First-principles data

Crystal & Symmetry & System & Theory & Isotropic surface stress f (tensile positive) [N/m] \\
\hline
SrZnSi(0001) & P63/mmc & top layer a half layer of Sr, then ZnSi & r2SCAN meta-GGA & -0.2 \\
EuPdCd & Pnma & (210) surface, ending in Pd over Eu & r2SCAN meta-GGA & 0.6 \\
Zr3GaN(1 3 0) & Cmcm & top layer Ga, then Zr & r2SCAN meta-GGA & 2.2 \\
MgIrAsO6(10-12) & P-31c & top layer 2 O, then O & r2SCAN meta-GGA & 0.7 \\
La3Y2ScTe6(1 0 0) & C2/m & top layer LaYTe, then Te & r²SCAN+rVV10 & 2.2 \\
Fe5Si3(10-10) & P63/mcm & top layer Si, then Fe & r2SCAN meta-GGA & 3.7 \\
CdAl4Sb4S(11-20) & R3m & top layer CdAl4Sb4S, then CdAl4Sb4S & r²SCAN+rVV10 & 0.4 \\
Er2Mo2C3(0 0 1) & C2/m & top layer Mo, then C & r2SCAN meta-GGA & 0.4 \\
bismuth copper oxyselenide (BiCuOSe) & P4/nmm & (1 0 1)-oriented surface, top layer Bi, then CuO & r2SCAN meta-GGA & 0.4 \\
SnSb2Te4 & R-3m & (10-14) surface, ending in Te over Sb & r²SCAN+rVV10 & 0.3 \\
rhombohedral barium cyanamide(10-10) & - & top layer N, then Ba & r2SCAN meta-GGA & 0.4 \\
AgAuP3(1 1 1) & C2/m & top layer a half layer of Ag, then P & r2SCAN meta-GGA & 0.5 \\
Mg2InN & P63/mmc & (10-10) surface, ending in In (out of Mg2In) over 2 Mg (out of Mg2In) and 2 N & r2SCAN meta-GGA & 0.9 \\
InGaVF6(0001) & P312 & top layer a half layer of In, then 3 F & r²SCAN+U & 0.2 \\
Zn2Si2SbAs3(0 0 1) & C2 & top layer a half layer of Sb, then Zn & r2SCAN meta-GGA & 1.8 \\
LuIr3B2(11-21) & P6/mmm & top layer a half layer of Ir, then LuIr2B2 & r2SCAN meta-GGA & 4.7 \\